With r²SCAN+D3(BJ), we obtain for a sheet of W2Mo3S9Se in Cm (2 layers) a mean distance to the nearest neighbour of 2.408 Å, a height between the outermost atoms of 9.554 Å and a mean spacing of the layers of 6.230 Å.
Calculations on the (100) surface of Fe4Pt4Ni in I4/mmm (4.0 Å film) with PBEsol+DMFT yield a largest lasting moment of a d shell in the paramagnet of 2.779 μB and a largest instantaneous moment of a d shell of 2.944 μB.
Calculations on Si_Ge in germanium diselenide in #122 (substitution level 1/16) with DFT (r2SCAN) yield a lattice constant a of 5.956 Å, a lattice constant c of 9.507 Å, a mean distance from the doped site to its 4 nearest neighbours of 2.286 Å and a change in volume per atom of -0.376 %.
Calculations on Mn_Cl^{0} in bis(hydrazine)manganese(II) chloride in #12 (30-atom host supercell, chemical potentials taken from the elemental phases) with hybrid DFT (HSE06) yield a defect formation energy of 6.44 eV.
Calculations on I substituting for Br in RbKPdBr4 in Pmmm (1 in 16) with SevenNet-l3i5 (machine-learned potential) yield a substitution energy of 0.36 eV.
With hybrid DFT (HSE06), we obtain for Hf3Zr3Zn2O2 in Cm an energy of formation of -1.21 eV per atom.
With GAM, we obtain for CuAlSTe in #9 a volume of 24.1 Å³ per atom.
Calculations on CaY2As2 in #127 with PET-OMAD-S (machine-learned potential) yield a volume of 23.6 Å³ per atom.
Calculations on Fe2Pd4Se3S in Cm with DFT (r2SCAN) yield a density of states within about 0.4 eV of the Fermi level of 0.525 states/eV per atom.
With hybrid DFT (HSE06), we obtain for Mn_Sc^{0} in thiospinel Sc2MnS4 (periodic cell with 28 atoms) (remark: not the ground state) a calculated widest gap near the Fermi level of 1.195 eV, a calculated gap between filled and empty levels of 0.160 eV, a net spin moment of the cell of 24 μB and a largest spin moment on one atom of 4.487 μB.
With DFT (r2SCAN), we obtain for Cd substituting for Sn in AgCu4Sn in F-43m (1 in 4) a lattice constant a of 6.978 Å, a mean distance from the doped site to its 16 nearest neighbours of 2.915 Å and a change in volume per atom of -0.024 %.
With DFT (r2SCAN), we obtain for LaAg5Zn7 in #5 a lowest optical phonon at the zone centre (negative if imaginary) of -41.21 cm⁻¹.
Calculations on Sc_La in a sheet of LaTlI (substitution level 1/8) with hybrid DFT (HSE06) yield a calculated widest gap near the Fermi level of 0.539 eV and a calculated gap between filled and empty levels of 0.539 eV.
With hybrid DFT (HSE06), we obtain for Pd9Sn2Bi in #123 an energy of formation of -0.60 eV per atom.
Calculations on a (100) slab of ScIn4N5 in #87 (10.9 Å slab) with hybrid DFT (HSE06) yield an ionization potential of 4.64 eV.
Calculations on W substituting for Mo (site 1 of 4) in NbMo7 in P4/mmm (1 in 28) with DFT (r2SCAN) yield a lattice constant a of 4.478 Å, a lattice constant c of 6.339 Å, a mean distance from the doped site to its 8 nearest neighbours of 2.736 Å and a change in volume per atom of 0.052 %.
Calculations on the (11-20) surface of MgCdSeTe in R3m (6.6 Å film) with DFT-PBEsol yield a surface energy of 0.37 J/m².
Calculations on V_Ba^{0} in BaRhCu2 in #160 (periodic cell with 32 atoms) with hybrid DFT (HSE06) (remark: doubtful: the average over energy may be far from the value at the Fermi level itself, and can even change the other way) yield a density of states within about 0.4 eV of the Fermi level of 0.385 states/eV per atom.
Calculations on a (101) slab of V8W in #139 (11.3 Å slab) with r²SCAN+SOC yield a density of states within about 0.2 eV of the Fermi level of 1.250 states/eV per atom.
Calculations on Ge_Ga (site 3 of 4) in Ga4TeSe3 in #31 (substitution level 1/16) with r²SCAN+rVV10 (remark: doubtful: it includes the strain energy of another functional's geometry) yield a substitution energy of 1.80 eV.
With r²SCAN+D3(BJ), we obtain for LaScH2I4 in #12 a volume of 26.9 Å³ per atom.
Calculations on Sc2PN in #123 with DFT-PBEsol yield a volume of 14.8 Å³ per atom.
Calculations on the (101) surface of Ca3Ag2Zn in P4/mmm (3.4 Å film) with DFT-PBEsol yield a surface energy of 0.88 J/m².
Calculations on Hf_Ti^{0} in Hf2Ti3Rh in #166 (24-atom host supercell, chemical potentials taken from the elemental phases) with GAM (remark: doubtful: it includes the strain energy of another functional's geometry) yield a defect formation energy of 0.47 eV.